DFT results

formula, symmetry, system, functional, E_strained − E_unstrained [meV atom⁻¹], "σ (uniaxial, tension positive) [GPa]"
Al2PBi, I-42d, [001] axis strained uniaxially by +1.5%, DFT (PBEsol), 1.012, 0.873